Computed values

r2SCAN+rVV10 predicts that a free-standing (111) film of 3 cation layers cut from polar orthorhombic (Pca21) HfO2 (polar axis c, with 4 × (O replaced by 2 F) on each face per 45 Å² cell) (remark: not checked against measurements; it may have no barrier to the lower form; only metastable) has an expansion (+) or contraction (−) of the 1–2 cation layer spacing relative to bulk (numbering starts at the face the polarization points toward) of 8.3 % and an expansion (+) or contraction (−) of the 2–3 cation layer spacing relative to bulk (numbering starts at the face the polarization points toward) of 5.1 %.
r2SCAN+rVV10 gives a free-standing (101) film of 5 cation layers cut from tetragonal (P42/nmc) ZrO2 (indexed on a 3.6 × 3.6 × 5.2 Å cell, with 3 NH3 taken up on each face per 45 Å² cell) (remark: not checked against measurements) a cation interlayer relaxation Δd_1,2 vs. bulk (counted from the surface inward, top and bottom averaged) of 0.5 % and a cation interlayer relaxation Δd_2,3 vs. bulk (counted from the surface inward, top and bottom averaged) of 0.3 %.